amorphous mixed oxide of indium, gallium and zinc in the atomic proportions 2:1:2, Zn atom (bonded to 3 O; to 4 O without the defect; 2.01 Å from the defect) at an O vacancy (charge 0; the missing O was bonded to 2 In and 1 Zn; nearest metals In at 1.7 Å, In at 1.9 Å, Zn at 2.0 Å, Zn at 2.9 Å and Ga at 3.6 Å)
functional: DFT (r2SCAN)
remark: such values missed their lab check; a learned potential made the glass
quadrupole coupling C_Q of ⁶⁷Zn: 25.5 MHz
field-gradient asymmetry η: 0.17